First-principles data

crystal & symmetry & theory & calculated electronic band gap [eV] \\
\hline
Ta4ZnGeC2 & P-6m2 & HSE06 hybrid DFT & 0.0 \\
MgAlGaO4 & Imma & evGW0@r²SCAN & 6.4 \\